{"compound": "InScZnO4", "space_group": "R3m", "system": "neutral Zn vacancy, 49-atom cell", "method": "r²SCAN+D3(BJ)", "total spin magnetic moment of the cell [Bohr magnetons]": 2, "largest on-site spin moment [Bohr magnetons]": 0.338}
{"compound": "TiHfN2", "space_group": "P4/mmm", "system": "Hf_{Ti}^{0}, 32-atom cell, from the pure elements", "method": "PET-MAD-S 1.6 (machine-learned potential)", "formation energy E_f [eV]": 0.02}
{"compound": "Fe4ScY", "space_group": "F-43m", "system": "Vac_{Sc}^{0}, 24-atom cell, from the pure elements", "method": "MACE-MPA-0 (machine-learned potential)", "formation energy E_f [eV]": 2.30}
{"compound": "HfZnO3", "space_group": "R3c", "method": "DFT (PBEsol)", "V/N [Å³ per atom]": 11.4}
{"compound": "Mo4S4Se3Te", "space_group": "P3m1", "system": "Se_{S}^{0} (site 4 of 4), 36-atom cell", "method": "PBE+D3(BJ)", "average outward displacement of the defect's nearest neighbors [Å]": 0.042, "maximum host-atom displacement [Å]": 0.045}
{"compound": "W4Se7Te", "space_group": "P3m1", "system": "Sb_{Se} (site 2 of 7), 1 in 28", "method": "r2SCAN meta-GGA", "remark": "doubtful: it includes the strain energy of another functional's geometry", "energy of substitution [eV]": 2.28}
{"compound": "Y2C2IBr", "system": "Br_{I}^{0} in a sheet, 24-atom cell", "method": "DFT (PBEsol)", "remark": "doubtful", "vacuum work function [eV]": 4.62}
{"compound": "InScSiGeO7", "space_group": "P1", "method": "r2SCAN meta-GGA", "remark": "doubtful: the cell and its end members may not have kept one structure", "energy relative to the composition-weighted average of ScInSi2O7 and ScInGe2O7 in their C2 forms [meV/atom]": 5.158}
{"compound": "Ge4H", "system": "sheet, with Br for the outermost H", "method": "r2SCAN meta-GGA", "electron affinity [eV]": 5.56}
{"compound": "Ge2Sb2SeTe4", "space_group": "Cm", "method": "PET-OMat-S (machine-learned potential)", "formation energy [eV per atom]": -0.10}
{"compound": "iron diantimonide (FeSb2)", "space_group": "Pnnm", "system": "(010) facet, 9.6 Å film", "method": "DFT (PBEsol)", "remark": "doubtful", "surface energy per unit area [J m⁻²]": 1.28}
{"compound": "titanium orthosilicate (TiSiO4)", "space_group": "P321", "system": "N_{O} (next to 1 Si and 1 Ti), 4.17% N", "method": "PBEsol+U", "calculated largest energy gap near the Fermi level [eV]": 2.918, "calculated E_gap (HOMO-LUMO) [eV]": 0.000}